Computed values

compound; space group; functional; remark; result
tetragonal GaBN2; P-4m2, #115; mBEEF; doubtful: the cell and its end members may not have kept one structure; energy relative to the composition-weighted average of BN and GaN in their F-43m forms 345.7 meV/atom
Hg5Cu; P4/mmm; HSE; -; ΔE_f 0.07 eV atom⁻¹